{"formula": "full-Heusler AlFe2Ta", "sg": "Fm-3m", "xc": "HSE", "calculated band gap including spin-orbit coupling [eV]": 1.57}
{"formula": "Al15O32SbSn8", "sg": "P1", "xc": "r²SCANh", "calculated band gap including spin-orbit coupling [eV]": 3.73, "theoretical density [g/cm^3]": 4.13, "formation energy ΔE_cp relative to the most competing phases [meV per atom]": 142}